Task: estimate the PBEsol result for YTiB4 in P6/mmm.
Answer: lowest optical phonon frequency at Γ (imaginary shown as negative) 225.0 cm^-1, phonon contribution to the basal-plane electrical resistivity at 300 K 6.691 uOhm cm, phonon-induced electrical resistivity in the c direction at 300 K 10.84 uOhm cm, λe-ph 0.252 and electronic mean free path at T = 300 K 15.94 nm